CAM-B3LYP run on SrCaMgS₃ [C2/c, no. 15], fixed SrCaMgSe₃ cell (remark: without LO-TO splitting) finished: highest zone-center phonon = 268 cm-1
DFT-PBEsol run on K2TeO3 [P321] (remark: without LO-TO splitting) finished: highest zone-center phonon = 746 cm-1